Computed values

1. GaIn3TeSe3 (#8), 2D sheet, 1-layer slab: PBEsol+D3(BJ) (remark: doubtful) CBM depth below vacuum 4.38 eV
2. GeSe, Sb substitutional on Se in a sheet, -1% in-plane biaxial strain, 1 in 16 substituted: GGA-PBE (remark: doubtful) CBM depth below vacuum 4.58 eV